Calculated properties

compound	space group	theory	result
AgBi₂NbO₆	P2₁/c	r2SCAN	stiffness coefficient c46 3.7 GPa
VCr₄Ga	C2/m	r2SCAN	stiffness coefficient c44 99.8 GPa; stiffness coefficient c55 96.1 GPa; stiffness coefficient c66 106 GPa; stiffness coefficient c15 -3.9 GPa; stiffness coefficient c25 -1.9 GPa; stiffness coefficient c35 -2.9 GPa
Na₃MnH₈	I4̄2m	r2SCAN	stiffness coefficient c11 84.1 GPa; stiffness coefficient c12 13.2 GPa; stiffness coefficient c13 26.5 GPa; stiffness coefficient c33 54.0 GPa; stiffness coefficient c44 26.5 GPa; stiffness coefficient c66 15.2 GPa
CoVO₃	P1̄	r2SCAN+U	stiffness coefficient c11 343 GPa; stiffness coefficient c12 160 GPa; stiffness coefficient c13 124 GPa; stiffness coefficient c22 276 GPa; stiffness coefficient c23 120 GPa; stiffness coefficient c33 270 GPa
Am(IO₃)₃	P2₁/c	r2SCAN	stiffness coefficient c11 68.2 GPa; stiffness coefficient c12 24.5 GPa; stiffness coefficient c13 15.1 GPa; stiffness coefficient c22 46.7 GPa; stiffness coefficient c23 8.3 GPa; stiffness coefficient c33 75.4 GPa
HoFe₂Si₂	I4/mmm	r2SCAN	stiffness coefficient c11 193 GPa; stiffness coefficient c12 115 GPa; stiffness coefficient c13 83.7 GPa; stiffness coefficient c33 253 GPa; stiffness coefficient c44 78.9 GPa; stiffness coefficient c66 104 GPa
PbAl₂O₄	Ama2	r2SCAN	stiffness coefficient c44 26.0 GPa; stiffness coefficient c55 48.2 GPa; stiffness coefficient c66 42.3 GPa
Ag₂SeS₃	Cc	r2SCAN	stiffness coefficient c44 10.2 GPa; stiffness coefficient c55 9.1 GPa; stiffness coefficient c66 16.1 GPa; stiffness coefficient c15 3.9 GPa; stiffness coefficient c25 -4.8 GPa; stiffness coefficient c35 -6.6 GPa
MgZrTeO6	P-31c	r2SCAN	stiffness coefficient c11 267 GPa; stiffness coefficient c12 131 GPa; stiffness coefficient c13 58.9 GPa; stiffness coefficient c33 144 GPa; stiffness coefficient c44 50.8 GPa; stiffness coefficient c15 -13.2 GPa
La5PtTe4	I4/mmm	r2SCAN+rVV10	stiffness coefficient c11 87.7 GPa; stiffness coefficient c12 61.5 GPa; stiffness coefficient c13 25.9 GPa; stiffness coefficient c33 138 GPa; stiffness coefficient c44 18.6 GPa; stiffness coefficient c66 65.7 GPa
Hf₃Ag₄	I4/mmm	r2SCAN	stiffness coefficient c11 168 GPa; stiffness coefficient c12 121 GPa; stiffness coefficient c13 103 GPa; stiffness coefficient c33 179 GPa; stiffness coefficient c44 72.6 GPa; stiffness coefficient c66 103 GPa
Y₂Fe₅Al₅	Pmmm	r2SCAN	stiffness coefficient c44 44.2 GPa; stiffness coefficient c55 71.7 GPa; stiffness coefficient c66 78.7 GPa
La4PdPt3	Pmm2	r2SCAN	stiffness coefficient c44 32.4 GPa; stiffness coefficient c55 14.8 GPa; stiffness coefficient c66 27.7 GPa
Sc₃IrCu	Cmcm	r2SCAN	stiffness coefficient c44 53.1 GPa; stiffness coefficient c55 38.7 GPa; stiffness coefficient c66 52.8 GPa
CrSb₂	C2/c	r2SCAN	stiffness coefficient c46 -5.3 GPa
RbVP₂O₇	P2₁/c	r2SCAN+U	stiffness coefficient c11 91.6 GPa; stiffness coefficient c12 37.1 GPa; stiffness coefficient c13 30.3 GPa; stiffness coefficient c22 118 GPa; stiffness coefficient c23 28.3 GPa; stiffness coefficient c33 153 GPa
monoclinic LaTaO₄	-	r2SCAN	stiffness coefficient c11 185 GPa; stiffness coefficient c12 85.4 GPa; stiffness coefficient c13 76.3 GPa; stiffness coefficient c22 280 GPa; stiffness coefficient c23 129 GPa; stiffness coefficient c33 259 GPa
MgSc₂S₃	P3̄m1	r2SCAN	stiffness coefficient c11 158 GPa; stiffness coefficient c12 64.2 GPa; stiffness coefficient c13 61.5 GPa; stiffness coefficient c33 166 GPa; stiffness coefficient c44 69.3 GPa; stiffness coefficient c14 18.4 GPa
Ba₂Au₃Zn₄Bi	P4̄m2	r2SCAN	stiffness coefficient c11 85.9 GPa; stiffness coefficient c12 42.6 GPa; stiffness coefficient c13 51.4 GPa; stiffness coefficient c33 87.5 GPa; stiffness coefficient c44 18.3 GPa; stiffness coefficient c66 9.2 GPa
RbC₂N₇O₆	P1̄	r2SCAN	stiffness coefficient c44 5.6 GPa; stiffness coefficient c55 6.5 GPa; stiffness coefficient c66 5.7 GPa; stiffness coefficient c14 -0.2 GPa; stiffness coefficient c15 0.4 GPa; stiffness coefficient c16 -0.8 GPa
TiAuZnGa	Pmmm	r2SCAN	stiffness coefficient c44 65.5 GPa; stiffness coefficient c55 68.9 GPa; stiffness coefficient c66 77.9 GPa
Mn₂O₃Br	Pnma	r2SCAN+U	stiffness coefficient c11 207 GPa; stiffness coefficient c12 51.1 GPa; stiffness coefficient c13 46.2 GPa; stiffness coefficient c22 139 GPa; stiffness coefficient c23 86.8 GPa; stiffness coefficient c33 141 GPa
CaNi(SO4)2	C2/m	r2SCAN+U	stiffness coefficient c46 -4.6 GPa
Mn₃Ni₃AsP₂	P6̄2m	r2SCAN	stiffness coefficient c11 233 GPa; stiffness coefficient c12 84.6 GPa; stiffness coefficient c13 85.3 GPa; stiffness coefficient c33 199 GPa; stiffness coefficient c44 57.7 GPa